Calculated properties

With RPBE on rescaled r²SCAN geometries, we obtain for H at a vacancy trap on the Si sublattice of titanium disilicide (TiSi2) (Fddd) (remark: not checked against measurements) a log₁₀(N_vac/N_host) for a trapped H fraction of 0.5 at T = 100 °C of -10.3, a log₁₀(N_vac/N_host) for a trapped H fraction of 0.5 at T = 400 °C of -5.8 and a log₁₀(N_vac/N_host) for a trapped H fraction of 0.5 at T = 800 °C of -3.7.
Calculations on H at a vacancy trap on the Al sublattice of copper dialuminide (CuAl2) (I4/mcm) with PBEsol on rescaled r²SCAN geometries (remark: not checked against measurements) yield a log₁₀(N_vac/N_host) for a trapped H fraction of 0.5 at T = 100 °C of -3.3, a log₁₀(N_vac/N_host) for a trapped H fraction of 0.5 at T = 400 °C of -1.9 and a log₁₀(N_vac/N_host) for a trapped H fraction of 0.5 at T = 800 °C of -1.2.
Calculations on H at a vacancy trap on the Ni sublattice of dinickel silicide (Ni2Si) (Pnma) (lowest in energy of the symmetry-distinct Ni sites) with r²SCAN+rVV10 on rescaled r²SCAN geometries (remark: not checked against measurements; includes the vacancy's move to another kind of site) yield a log₁₀(N_vac/N_host) for a trapped H fraction of 0.5 at T = 100 °C of -5.3, a log₁₀(N_vac/N_host) for a trapped H fraction of 0.5 at T = 400 °C of -3.2 and a log₁₀(N_vac/N_host) for a trapped H fraction of 0.5 at T = 800 °C of -2.2.
Calculations on H at a vacancy trap on the Ru sublattice of RuTi (Pm-3m) with RPBE on rescaled r²SCAN geometries (remark: not checked against measurements) yield a log₁₀(N_vac/N_host) for a trapped H fraction of 0.5 at T = 100 °C of -12.0, a log₁₀(N_vac/N_host) for a trapped H fraction of 0.5 at T = 400 °C of -6.6 and a log₁₀(N_vac/N_host) for a trapped H fraction of 0.5 at T = 800 °C of -4.2.
Calculations on H at a vacancy trap on the N sublattice of TiAlN2 (I41/amd) with PBEsol on rescaled r²SCAN geometries (remark: not checked against measurements) yield a log₁₀(N_vac/N_host) for a trapped H fraction of 0.5 at T = 100 °C of -34.7, a log₁₀(N_vac/N_host) for a trapped H fraction of 0.5 at T = 400 °C of -19.2 and a log₁₀(N_vac/N_host) for a trapped H fraction of 0.5 at T = 800 °C of -12.1.
With r²SCAN+rVV10 on rescaled r²SCAN geometries, we obtain for H at a vacancy trap on the Ti sublattice of titanium monocarbide (TiC) (Fm-3m) (remark: not checked against measurements; the lone vacancy reconstructs, with host C displaced off the lattice sites) a log₁₀(N_vac/N_host) for a trapped H fraction of 0.5 at T = 100 °C of -26.2, a log₁₀(N_vac/N_host) for a trapped H fraction of 0.5 at T = 400 °C of -14.5 and a log₁₀(N_vac/N_host) for a trapped H fraction of 0.5 at T = 800 °C of -9.2.
With RPBE on rescaled r²SCAN geometries, we obtain for H trapped at a vacancy in Ir (Fm-3m) (remark: not checked against measurements) a log₁₀(N_vac/N_host) for a trapped H fraction of 0.5 at T = 100 °C of -11.4, a log₁₀(N_vac/N_host) for a trapped H fraction of 0.5 at T = 400 °C of -6.4 and a log₁₀(N_vac/N_host) for a trapped H fraction of 0.5 at T = 800 °C of -4.1.
Calculations on vacancy-trapped hydrogen in rhenium (Re) (P63/mmc) with RPBE on rescaled r²SCAN geometries (remark: not checked against measurements) yield a log₁₀(N_vac/N_host) for a trapped H fraction of 0.5 at T = 100 °C of -5.5, a log₁₀(N_vac/N_host) for a trapped H fraction of 0.5 at T = 400 °C of -3.1 and a log₁₀(N_vac/N_host) for a trapped H fraction of 0.5 at T = 800 °C of -2.0.